First-principles data

vdW-DF-cx predicts that a two-dimensional structure of 1T-HfS₂ (2-layer slab) has a calculated electronic band gap of 1.1 eV. When HfS2 (P-3m1) is measured, the band gap is 1.96 eV (n-type).